DFT results

r2SCAN+rVV10 run on Ge(100)-(2×1), with one H on each dimer atom, etch step (*Ge)2(*GeH)GeCl + H2O(g) → (*Ge)2GeCl(OH) + *GeH2 (H2O breaking the Ge-Ge dimer bond), 1.28 nm² cell finished: Ge-O distance at the transition state (a bond that the reaction forms) = 2.08 Å, Ge-H distance at the transition state (a bond that the reaction forms) = 2.23 Å, scissile O–H bond length in the transition structure = 1.01 Å, TS bond distance of the Ge–Ge bond cleaved in the reaction = 3.28 Å
r2SCAN+rVV10 run on Si₀.₅Ge₀.₅(100)(2×1) with two H per dimer (one on each atom), etch step (*Ge)(*Si)Ge(OH)2 + H2O(g) → (*Ge)Ge(OH)3 + *SiH (H2O breaking the Ge-Si back bond; once the site has reacted with 1 H2O), at the Ge that starts bonded to O at 1.79, O at 1.80, Si at 2.40 and Ge at 2.44 Å, whose 2.40 Å bond breaks, 1.22 nm² cell (remark: one random arrangement of the alloy) finished: Ge-O distance at the transition state (a bond that the reaction forms) = 2.01 Å, Si-H distance at the transition state (a bond that the reaction forms) = 2.19 Å, scissile O–H bond length in the transition structure = 1.01 Å, scissile Ge–Si bond length in the transition structure = 3.51 Å